Computed values

r²SCAN gives NaRa4Sb3O12 (Im-3m) a calculated Eg^SOC of 2.30 eV.

r2SCAN+rVV10 shifted to the HSE06 gap predicts that the potassium sodium neptunium chloride K2NaNpCl6 (P2_1/c) has a long-wavelength refractive index of 1.63, an electronic part of the relative permittivity (εel) of 2.67, a refractive index at 589 nm of 1.65, a static electronic birefringence of 0.016, a birefringence at 589 nm of 0.019 and a constringence of 45.

r²SCAN gives SrIrPtGa2 intermetallic (P4/nmm) an enthalpy of formation of -0.77 eV per atom.

r2SCAN+rVV10 gives Rb4TlLa3S8 (R-3m) an average Bader volume per Rb atom of 28.2 Å3, an average Bader volume per Tl atom of 21.6 Å3, an average Bader volume per La atom of 21.4 Å3 and an average Bader volume per S atom of 34.3 Å3.